According to r²SCAN, InTiNbO6 (space group P-31c) has an electron occupation of the 4d subshell per niobium atom of 2.5, a VBM-referenced center of mass of the occupied Nb 4d partial DOS of -3.53 eV, an electron occupation of the 2p subshell per oxygen atom of 4.9 and a VBM-referenced center of mass of the occupied O 2p partial DOS of -2.14 eV. At the r²SCAN level, MgV2Rh3 (space group P4/mmm) shows an electron occupation of the 3d subshell per vanadium atom of 3.7, a barycentre of the filled part of the V 3d band referenced to the Fermi energy of -2.38 eV, an electron occupation of the 4d subshell per rhodium atom of 8.4 and a barycentre of the filled part of the Rh 4d band referenced to the Fermi energy of -3.10 eV. According to r²SCAN, Sc3Zr3MnAs2 (space group P-62m) has an electron occupation of the 4s subshell per arsenic atom of 1.6, a barycentre of the filled part of the As 4s band referenced to the Fermi energy of -11.44 eV, an electron occupation of the 4p subshell per arsenic atom of 4.0 and a barycentre of the filled part of the As 4p band referenced to the Fermi energy of -3.54 eV. At the r²SCAN level, LaNiAl4 (space group Pmma) shows an electron occupation of the 5d subshell per lanthanum atom of 2.5, a barycentre of the filled part of the La 5d band referenced to the Fermi energy of -2.51 eV, an electron occupation of the 4f subshell per lanthanum atom of 0.2, a barycentre of the filled part of the La 4f band referenced to the Fermi energy of -1.70 eV, an electron occupation of the 3d subshell per nickel atom of 8.9 and a barycentre of the filled part of the Ni 3d band referenced to the Fermi energy of -2.96 eV.